Calculations on SnRuLa (space group P4/nmm) with PET-MAD-S 1.6 (machine-learned potential) yield an elastic stiffness c44 of 18.63 GPa and a Voigt-Reuss-Hill Poisson ratio ν_VRH of 0.292.
Calculations on Co3Ni2 (space group P-3m1) with EAM (force field) yield an elastic stiffness c44 of 60.23 GPa, a Voigt-Reuss-Hill Poisson ratio ν_VRH of 0.324, a longitudinal wave velocity of the polycrystalline aggregate of 5.508 km s⁻¹, a transverse wave speed cT in a polycrystalline solid of 2.813 km s⁻¹ and a Debye characteristic temperature from elastic data of 421.1 K.
Calculations on Ni5Pt3 (space group P4/mmm) with PET-OMat-S (machine-learned potential) yield an elastic stiffness c44 of 119.3 GPa, a Voigt-Reuss-Hill Poisson ratio ν_VRH of 0.320, a longitudinal wave velocity of the polycrystalline aggregate of 4.757 km s⁻¹, a transverse wave speed cT in a polycrystalline solid of 2.449 km s⁻¹ and a Debye characteristic temperature from elastic data of 349.7 K.
Calculations on Au2PSe (space group R-3m) with PET-MAD-S 1.6 (machine-learned potential) yield an elastic stiffness c44 of 41.25 GPa, a Voigt-Reuss-Hill Poisson ratio ν_VRH of 0.415, a longitudinal wave velocity of the polycrystalline aggregate of 3.550 km s⁻¹, a transverse wave speed cT in a polycrystalline solid of 1.349 km s⁻¹ and a Debye characteristic temperature from elastic data of 171.6 K.
With PET-OMAD-S (machine-learned potential), we obtain for Zn4Mg2S5Te (space group P3) an elastic stiffness c44 of 20.34 GPa, a Voigt-Reuss-Hill Poisson ratio ν_VRH of 0.333, a longitudinal wave velocity of the polycrystalline aggregate of 4.948 km s⁻¹, a transverse wave speed cT in a polycrystalline solid of 2.478 km s⁻¹ and a Debye characteristic temperature from elastic data of 297.2 K.
Calculations on Sc12AlSn3 (space group P4/mmm) with MACE-MPA-0 (machine-learned potential) yield an elastic stiffness c44 of 47.56 GPa, a Voigt-Reuss-Hill Poisson ratio ν_VRH of 0.246, a longitudinal wave velocity of the polycrystalline aggregate of 5.094 km s⁻¹, a transverse wave speed cT in a polycrystalline solid of 2.957 km s⁻¹ and a Debye characteristic temperature from elastic data of 343.7 K.
Calculations on CoCu3Al (space group I4mm) with EAM (force field) (remark: doubtful: the cell is unstable against strain in DFT) yield an elastic stiffness c44 of 70.42 GPa and a Voigt-Reuss-Hill Poisson ratio ν_VRH of 0.395.
Calculations on AlGa3PAs3 (space group P3m1) with PET-OMat-S (machine-learned potential) yield an elastic stiffness c44 of 34.08 GPa, a Voigt-Reuss-Hill Poisson ratio ν_VRH of 0.241, a Vickers hardness HV from an empirical formula of 6.123 GPa, a longitudinal wave velocity of the polycrystalline aggregate of 5.171 km s⁻¹, a transverse wave speed cT in a polycrystalline solid of 3.022 km s⁻¹ and a Debye characteristic temperature from elastic data of 350.9 K.
Calculations on Zr2GaC (space group P63/mmc) with PET-MAD-S 1.6 (machine-learned potential) yield an elastic stiffness c44 of 88.00 GPa, a Voigt-Reuss-Hill Poisson ratio ν_VRH of 0.197, a longitudinal wave velocity of the polycrystalline aggregate of 6.203 km s⁻¹, a transverse wave speed cT in a polycrystalline solid of 3.810 km s⁻¹ and a Debye characteristic temperature from elastic data of 486.7 K.
With PET-OMat-S (machine-learned potential), we obtain for Mn5WZr4 (space group P4/mmm) an elastic stiffness c44 of 40.40 GPa, a Voigt-Reuss-Hill Poisson ratio ν_VRH of 0.329, a longitudinal wave velocity of the polycrystalline aggregate of 5.088 km s⁻¹, a transverse wave speed cT in a polycrystalline solid of 2.569 km s⁻¹ and a Debye characteristic temperature from elastic data of 343.8 K.
With MACE-MPA-0 (machine-learned potential), we obtain for VTi5Al2 (space group R-3m) an elastic stiffness c44 of 36.47 GPa, a Voigt-Reuss-Hill Poisson ratio ν_VRH of 0.351, a longitudinal wave velocity of the polycrystalline aggregate of 6.319 km s⁻¹, a transverse wave speed cT in a polycrystalline solid of 3.030 km s⁻¹ and a Debye characteristic temperature from elastic data of 404.9 K.
Calculations on AlZn2Ba4 (space group R-3m) with MACE-MPA-0 (machine-learned potential) yield an elastic stiffness c44 of 11.57 GPa, a Voigt-Reuss-Hill Poisson ratio ν_VRH of 0.258, a longitudinal wave velocity of the polycrystalline aggregate of 2.826 km s⁻¹, a transverse wave speed cT in a polycrystalline solid of 1.615 km s⁻¹ and a Debye characteristic temperature from elastic data of 157.1 K.
Calculations on NiCo4Fe4Re (space group P4mm) with SevenNet-l3i5 (machine-learned potential) (remark: doubtful: it relaxed to a cell whose proportions differ from the given one's by over 8%) yield an elastic stiffness c44 of 138.7 GPa, a Voigt-Reuss-Hill Poisson ratio ν_VRH of 0.335, a longitudinal wave velocity of the polycrystalline aggregate of 5.810 km s⁻¹, a transverse wave speed cT in a polycrystalline solid of 2.894 km s⁻¹ and a Debye characteristic temperature from elastic data of 431.1 K.
Calculations on Sc4PtPd2Zn (space group R-3m) with MACE-MPA-0 (machine-learned potential) yield an elastic stiffness c44 of 34.20 GPa, a Voigt-Reuss-Hill Poisson ratio ν_VRH of 0.321, a longitudinal wave velocity of the polycrystalline aggregate of 4.431 km s⁻¹, a transverse wave speed cT in a polycrystalline solid of 2.275 km s⁻¹ and a Debye characteristic temperature from elastic data of 288.4 K.
With HSE06, we obtain for HfZrRuCo (space group F-43m) an elastic stiffness c44 of 84.04 GPa, a maximum spin magnetic moment on a single atom of 1.728 Bohr magnetons, a Voigt-Reuss-Hill Poisson ratio ν_VRH of 0.279, a longitudinal wave velocity of the polycrystalline aggregate of 5.164 km s⁻¹, a transverse wave speed cT in a polycrystalline solid of 2.859 km s⁻¹ and a Debye characteristic temperature from elastic data of 369.2 K.
With MACE-MPA-0 (machine-learned potential), we obtain for ZnCd2Se2Te (space group P3m1) an elastic stiffness c44 of 14.05 GPa, a Voigt-Reuss-Hill Poisson ratio ν_VRH of 0.330, a longitudinal wave velocity of the polycrystalline aggregate of 3.464 km s⁻¹, a transverse wave speed cT in a polycrystalline solid of 1.744 km s⁻¹ and a Debye characteristic temperature from elastic data of 187.4 K.
Calculations on CuNiCo2 (space group P4mm) with EAM (force field) yield an elastic stiffness c44 of 102.2 GPa, a Voigt-Reuss-Hill Poisson ratio ν_VRH of 0.314, a longitudinal wave velocity of the polycrystalline aggregate of 5.310 km s⁻¹, a transverse wave speed cT in a polycrystalline solid of 2.764 km s⁻¹ and a Debye characteristic temperature from elastic data of 411.0 K.
Calculations on Pb2LiNaCl6 (space group R3) (lattice parameters set to NaLiSn2Cl6 values) with MACE-MPA-0 (machine-learned potential) yield an elastic stiffness c44 of 8.22 GPa, a Voigt-Reuss-Hill Poisson ratio ν_VRH of 0.304, a longitudinal wave velocity of the polycrystalline aggregate of 2.574 km s⁻¹, a transverse wave speed cT in a polycrystalline solid of 1.365 km s⁻¹ and a Debye characteristic temperature from elastic data of 148.2 K.
With PET-MAD-S 1.6+D3(BJ) (machine-learned potential), we obtain for Al2NP (space group R3m) an elastic stiffness c44 of 60.91 GPa, a Voigt-Reuss-Hill Poisson ratio ν_VRH of 0.268, a Vickers hardness HV from an empirical formula of 10.33 GPa, a longitudinal wave velocity of the polycrystalline aggregate of 8.787 km s⁻¹, a transverse wave speed cT in a polycrystalline solid of 4.949 km s⁻¹ and a Debye characteristic temperature from elastic data of 669.1 K.
With SevenNet-l3i5 (machine-learned potential), we obtain for ZrTiPt2Si2 (space group P-4m2) an elastic stiffness c44 of 39.61 GPa, a Voigt-Reuss-Hill Poisson ratio ν_VRH of 0.386, a longitudinal wave velocity of the polycrystalline aggregate of 4.736 km s⁻¹, a transverse wave speed cT in a polycrystalline solid of 2.038 km s⁻¹ and a Debye characteristic temperature from elastic data of 260.4 K.
Calculations on Hf3TaP4 (space group P3m1) with PET-OMAD-S (machine-learned potential) yield an elastic stiffness c44 of 145.6 GPa, a Voigt-Reuss-Hill Poisson ratio ν_VRH of 0.284, a longitudinal wave velocity of the polycrystalline aggregate of 5.127 km s⁻¹, a transverse wave speed cT in a polycrystalline solid of 2.817 km s⁻¹ and a Debye characteristic temperature from elastic data of 363.0 K.
With PBEsol, we obtain for Al4CuNi5 (space group P4/mmm) an elastic stiffness c44 of 127.6 GPa and a Voigt-Reuss-Hill Poisson ratio ν_VRH of 0.349.
Calculations on Ni8Pt (space group I4/mmm) with EAM (force field) yield an elastic stiffness c44 of 117.7 GPa, a Voigt-Reuss-Hill Poisson ratio ν_VRH of 0.318, a longitudinal wave velocity of the polycrystalline aggregate of 5.222 km s⁻¹, a transverse wave speed cT in a polycrystalline solid of 2.699 km s⁻¹ and a Debye characteristic temperature from elastic data of 403.7 K.
With SevenNet-0 (machine-learned potential), we obtain for Ru3MnLa2As4 (space group P-4m2) an elastic stiffness c44 of 18.38 GPa, a Voigt-Reuss-Hill Poisson ratio ν_VRH of 0.414, a longitudinal wave velocity of the polycrystalline aggregate of 3.984 km s⁻¹, a transverse wave speed cT in a polycrystalline solid of 1.528 km s⁻¹ and a Debye characteristic temperature from elastic data of 193.1 K.